DFT results

| Crystal | Space group | Case | Method | Remark | Result |
|---|---|---|---|---|---|
| Ir3MoTi4 | I4/mmm, tetragonal | Va(Ir)⁰ center (site 1 of 2), 32-atom cell, from the pure elements | r2SCAN | - | defect formation energy 3.87 eV |
| YCuAs2 | C2/m | Si substituting for As (4-fold site), 1 in 16 | r²SCAN+rVV10 | doubtful: the cells may differ in a second way, such as a distortion that only some of them made, so their differences needn't come from the stated change | substitution energy 1.24 eV |
| D022 Pt3V | I4/mmm, tetragonal | - | PBEsol+DMFT | - | largest lasting moment of a d shell in the paramagnet 0.645 μB; largest instantaneous moment of a d shell 1.970 μB |
| SrP3 | C2/m, monoclinic | Sb(P) center (site 4 of 4), 1 in 24 | HSE06 | - | calculated widest gap near the Fermi level 0.863 eV; calculated gap between filled and empty levels 0.863 eV |
| AlZn8Sc3 | R3m, rhombohedral | Si(Al) center, 1 in 4 | PBEsol | doubtful | substitution energy 0.51 eV |
| 4Hb-TaS2 | - | N(S) center (site 1 of 2), 1 in 24 | HSE03 | - | density of states within about 0.4 eV of the Fermi level 0.458 states/eV per atom |
| Ba8Ir4AlGa3 | R3m | - | r2SCAN | - | volume 37.5 Å³ per atom |
| HfSc3C2Sb2 | P3m1, trigonal | - | PET-OMat-S (machine-learned potential) | - | energy of formation -0.78 eV per atom |
| Sn2Pd4ScY | R-3m, rhombohedral | Sb(Sn) center, 1 in 8 | HSE06 | - | density of states within about 0.4 eV of the Fermi level 0.360 states/eV per atom |
| Al6CuAg | Fm-3m, cubic | Va(Cu)⁰ center, 32-atom cell | r2SCAN | doubtful | density of states within about 0.4 eV of the Fermi level 0.372 states/eV per atom |
| Rh2MoTi3 | P4/mmm, tetragonal | (110) face, 8.8 Å film | LDA | - | work function 4.13 eV |
| RbCoO6I | P312 | - | r²SCAN+rVV10 | - | density of states within about 0.4 eV of the Fermi level 0.325 states/eV per atom; spin polarisation near the Fermi level -95.40 %; largest spin moment on one atom 0.682 μB |
| Mo2NbTaS8 | Pmm2, orthorhombic | Ta(Mo)⁰ center (site 2 of 2), 24-atom cell, from the pure elements | LDA | doubtful: it includes the strain energy of another functional's geometry | defect formation energy -0.79 eV |
| Cr2Mn | - | (0001) film, about 12 Å thick ({111} on the underlying cubic axes) | MS1 | - | density of states within about 0.2 eV of the Fermi level 0.911 states/eV per atom |
| YNi3Si2 | P6/mmm | - | WC | - | calculated band gap 0.00 eV |
| PbZnTe2 | - | neutral Zn vacancy in a sheet, 36-atom cell | HSE06 | doubtful | electron affinity 5.75 eV |
| WScN3 | P2_1/m, monoclinic | (001) face, 15.0 Å film | MS2 | doubtful: it includes the strain energy of another functional's geometry | surface energy 1.08 J/m² |
| CuSr2O2Br | R-3m, rhombohedral | (11-20) face, 6.0 Å film | SG4 | - | ionization potential 3.00 eV |
| Cu2NbZr3 | P4/mmm, tetragonal | - | PBEsol | - | energy of formation -0.05 eV per atom |
| Mg4Zn3 | R-3 | neutral B interstitial, 28-atom cell, Zn-rich | r2SCAN | doubtful | defect formation energy 1.70 eV |
| Sr2Sn2Se3S | Cm | - | RPA@r²SCAN | - | energy of formation -1.43 eV per atom |
| In5GaAl2As8 | Amm2 | - | r2SCAN | - | mean electron mass 0.05 electron masses |
| ordered In0.2Ga0.8Sb | I-4, tetragonal | (100) face, 4.9 Å film | HISS+SOC | - | calculated smallest direct gap 0.877 eV |
| CuAu7Ag2 | Pm, monoclinic | - | PET-OMat-S (machine-learned potential) | doubtful: the cell and its end members may not have kept one structure | energy of mixing from Ag9Cu and Au9Cu in the P2/m structure -38.66 meV/atom |